HSEsol predicts that a slab model of the (10-10) surface of Hf6ZnSn2 (~13 Å thick, indexed on the ordered crystal's axes, outermost Sn replaced by Sb) has a calculated band gap of 0.00 eV.